{"compound": "SrAgBi", "space_group": "P4/nmm, #129", "method": "r2SCAN+rVV10", "formation energy per atom [eV/atom]": -0.68}
{"compound": "TmPaO4", "space_group": "P4/mmm, #123", "method": "r²SCAN", "formation energy per atom [eV/atom]": -4.06}
{"compound": "Li2ZnS2", "space_group": "P3m1, #156", "method": "r2SCAN+rVV10", "formation energy per atom [eV/atom]": -1.26}
{"compound": "MgPt2Sb", "space_group": "Fm-3m", "method": "r²SCAN", "formation energy per atom [eV/atom]": -0.50}
{"compound": "NiSi3As", "space_group": "P-3m1, #164", "method": "r²SCAN", "formation energy per atom [eV/atom]": -0.21}
{"compound": "HgCrO2F4", "space_group": "C2", "method": "r2SCAN+rVV10", "formation energy per atom [eV/atom]": -1.82}
{"compound": "SmRh3B2", "space_group": "P6/mmm, #191", "method": "r²SCAN", "formation energy per atom [eV/atom]": -0.75}
{"compound": "tetragonal BiOI", "space_group": "P4/nmm, #129", "method": "HSE06+D3", "formation energy per atom [eV/atom]": -1.00}
{"compound": "CsSiN2H", "space_group": "C2/c", "method": "r2SCAN+rVV10", "formation energy per atom [eV/atom]": -0.84}
{"compound": "CsMgH3", "space_group": "R-3m, #166", "method": "r²SCAN", "formation energy per atom [eV/atom]": -0.34}
{"compound": "BaSc2Ti3Ru4", "space_group": "P4/nmm, #129", "system": "ISPIN = 1", "method": "r²SCAN", "formation energy per atom [eV/atom]": -0.59}
{"compound": "CsYCdSe3", "space_group": "Cmcm, #63", "method": "r²SCAN", "formation energy per atom [eV/atom]": -1.61}
{"compound": "AcSBr", "space_group": "Pca21", "method": "r2SCAN+rVV10", "formation energy per atom [eV/atom]": -2.49}
{"compound": "NbO2(NO3)", "space_group": "P21/m", "method": "r2SCAN+rVV10", "formation energy per atom [eV/atom]": -1.56}
{"compound": "Sc2Pt2Hg", "space_group": "Pmma", "system": "no spin", "method": "r2SCAN+rVV10", "formation energy per atom [eV/atom]": -1.00}
{"compound": "IrB2", "space_group": "C2/m, #12", "method": "r2SCAN+rVV10", "formation energy per atom [eV/atom]": -0.09}
{"compound": "BiB3O6", "space_group": "P3c1, #158", "method": "r²SCAN", "formation energy per atom [eV/atom]": -2.18}
{"compound": "Ti4N5", "space_group": "C2/m, #12", "method": "r²SCAN", "formation energy per atom [eV/atom]": -1.73}
{"compound": "Li7Mg2Ga7O16", "space_group": "P2/m, #10", "method": "r²SCAN", "formation energy per atom [eV/atom]": -2.27}
{"compound": "RbAu5", "space_group": "P6/mmm, #191", "method": "r²SCAN", "formation energy per atom [eV/atom]": -0.21}
{"compound": "PtP2", "space_group": "Pnnm, #58", "method": "r²SCAN", "formation energy per atom [eV/atom]": -0.75}
{"compound": "MgGa2Se4", "space_group": "R-3m", "method": "HSE06+D3", "formation energy per atom [eV/atom]": -0.92}
{"compound": "VTcO6", "space_group": "C2, #5", "method": "r2SCAN+rVV10", "formation energy per atom [eV/atom]": -1.81}
{"compound": "Co5Ni3Si4", "space_group": "Pm, #6", "method": "GGA-PBEsol", "formation energy per atom [eV/atom]": -0.57}
{"compound": "CsSnBr2Cl", "space_group": "Pnma, #62", "method": "r2SCAN+rVV10", "formation energy per atom [eV/atom]": -1.48}
{"compound": "CsCl-type MgRh", "space_group": "Pm-3m", "method": "GGA-PBEsol", "formation energy per atom [eV/atom]": -0.38}
{"compound": "TiO(SO4)", "space_group": "C2/c, #15", "method": "r2SCAN+rVV10", "formation energy per atom [eV/atom]": -2.23, "experiment": "TiO(SO4) (phase not stated): formation enthalpy -1637 kJ/mol (298 K)"}
{"compound": "PbSb2F14", "space_group": "P-1, #2", "method": "r2SCAN+rVV10", "formation energy per atom [eV/atom]": -2.32}
{"compound": "1T-Li2NiO2", "method": "r²SCAN", "formation energy per atom [eV/atom]": -1.65}
{"compound": "BaNiSn", "space_group": "Pnma, #62", "method": "r²SCAN", "formation energy per atom [eV/atom]": -0.33}
{"compound": "ZnGa2ZrN4", "space_group": "R3m", "method": "HSE", "formation energy per atom [eV/atom]": -0.77}
{"compound": "ZrCuSn", "space_group": "Pnma, #62", "method": "r²SCAN", "formation energy per atom [eV/atom]": -0.43}